Simulation summary

| Compound | System | Functional | Remark | Final-state energy minus the summed energies of the separate neutral passivated site and gas-phase NH3 molecule [eV] |
|---|---|---|---|---|
| germanium dangling bond back-bonded to three oxygen atoms near the interface of GeO2 with Ge(001) | 3.7 Å into the amorphous GeO2 from interface 2, total charge 0, reaction: Ge-H + NH3 → Ge-NH2 + H2 | DFT-r2SCAN | one path at one site in one model; the bonds that change differ from those named; the products have a lower arrangement; not checked against measurements | 0.36 |